First-principles data

With r2SCAN, we obtain for Y6PSe3S2 (C2/m) a unit cell dimension a of 6.909 angstrom, a unit cell dimension b of 11.97 angstrom and a c lattice constant of 7.027 angstrom. Calculations on Zr substituting for Hf in HfNb3WC5 (R3m) (1 in 4) with HISS (remark: doubtful: the cells may differ in a second way, such as a distortion that only some of them made, so their differences needn't come from the stated change) yield a density of states N(E) averaged over approximately EF ± 0.4 eV of 0.244 states/eV per atom. Calculations on a thin (001)-oriented layer of TaRh (about 11 Å thick ({0001} on the underlying hexagonal axes)) with HSE06 yield a density of states N(E) averaged over approximately EF ± 0.2 eV of 0.581 states/eV per atom. Calculations on the NbRu2NiAl2(010) surface (Amm2) (6.3 Å film) with r2SCAN yield a density of states N(E) averaged over approximately EF ± 0.2 eV of 0.653 states/eV per atom. Calculations on a neutral Li vacancy in KLi6BiO6 (R-3m) (28-atom cell, from the pure elements) with HSE06 (remark: doubtful: it includes the strain energy of another functional's geometry) yield an E_form of 5.18 eV. Calculations on Ta4C5 (I4/m) with PBEsol yield a heat of formation of -0.16 eV per atom. Calculations on the (001) surface of VP4 (C2/c) (10.8 Å film) with PBEsol+DMFT yield a largest local d moment surviving at long times in the paramagnet of 1.045 Bohr magnetons, an instantaneous d-shell moment (maximum over sites) of 2.108 Bohr magnetons and a quasi-particle mass in units of the bare band mass of 1.960. Calculations on Sc2S3 (P-3m1) with GLLB-SC yield a calculated Eg of 3.17 eV. Experimentally, Sc2S3 (Fddd) has a band gap of 2.8 eV. With HISS, we obtain for the FePt4(110) surface (I4/m) (4.3 Å film) (remark: doubtful: the cells may be in different spin or electronic states, so their differences needn't come from the stated change) a magnetic moment per atom of 1.16 μB per atom. Calculations on Sn replacing Al (site 4 of 4) in Ga4Al4AsSb7 (Cm) (1 in 12) with LAK (remark: doubtful: it includes the strain energy of another functional's geometry) yield a substitution energy E_sub of 1.14 eV. Calculations on neutral C in an interstitial position in LuFe4Al8 (I4/mmm) (26-atom cell, from the pure elements) with vdW-DF2 (remark: doubtful: it includes the strain energy of another functional's geometry) yield an E_form of 2.01 eV. With EV93, we obtain for Co replacing Li (site 2 of 5) in Li4WO5 (P-1) (1 in 16) a total spin moment per cell of 2 Bohr magnetons and a largest local spin magnetic moment μ_spin of 2.084 Bohr magnetons.